| formula | system | theory | remark | uncorrected reaction energy for oxygen loss from the stoichiometric interface, referred to O$_2$ at 0 K [eV per O removed] |
|---|---|---|---|---|
| (001)-oriented polar orthorhombic Hf$_{0.5}$Zr$_{0.5}$O$_2$ (space group Pca2_1) between short-circuited (110)-oriented tungsten electrodes | 8 cation planes thick, ordered alloy, bcc W strained to fit the film, abrupt single-domain model, polarization counted from cubic fluorite, with 1 O removed for each outermost cation at its top interface, polarized toward the top interface | LDA on r2SCAN+rVV10 geometries | not checked against measurements; includes any change in the interface's reconstruction | 5.05 |